First-principles data

Calculations on trigonal ZrNbCGe (P3̄m1) with DFT (PBEsol) yield an electronic density of states near the Fermi level (within about 0.2 eV) of 0.369 states/eV per atom, an arithmetic mean of the Voigt and Reuss shear moduli of 104.3 GPa, a modulus of elasticity (Hill average) of 262.2 GPa, an elastic constant C11 of 289.8 GPa, an elastic constant C12 of 114.4 GPa and an elastic constant C13 of 130.2 GPa.